First-principles data

When Ac$_2$GeI$_2$ (R$\bar{3}$m) is calculated with HSE06, the computed lowest direct bandgap is 0.87 eV, the computed band gap with SOC is 0.79 eV and the computed spin-orbit-corrected direct band-gap energy is 0.79 eV. We ran GW (G₀W₀@r2SCAN) on Ba2SrWO6 (C2/m) and found that its computed lowest direct bandgap is 4.92 eV, its Z$_{VBM}$ is 0.75, its Z$_{CBM}$ is 0.81, its computed band gap with SOC is 4.78 eV and its computed spin-orbit-corrected direct band-gap energy is 4.90 eV.